First-principles data

r²SCAN run on Mg2Cd3S5 (R-3m), In substituting for Cd (site 2 of 2), 1 in 9 finished: lattice constant a = 3.796 Å, lattice constant c = 46.54 Å, mean distance from the doped site to its 6 nearest neighbours = 2.725 Å, change in volume per atom = 0.509 %
TASK run on TiTa2Nb5 (I4/mmm), neutral antisite Nb on the Ti sublattice, calculated in a cell of 32 atoms finished: density of states within about 0.4 eV of the Fermi level = 1.357 states/eV per atom
LDA run on K2CaSn2S4 (100) (C2/m), 19.5 Å slab finished: ionization energy = 4.33 eV
HISS run on HfNi2Si2 (I4/mmm), Cd substituting for Hf, 1 in 5 finished: density of states within about 0.4 eV of the Fermi level = 0.313 states/eV per atom